{"formula": "monoclinic Ca1 O8 Ti4", "sg": "C2/m, no. 12", "xc": "r2SCAN+U", "E_VBM − E_VBM(opposite spin) [eV]": 3.03, "spin splitting between the conduction band edges [eV]": 0.05}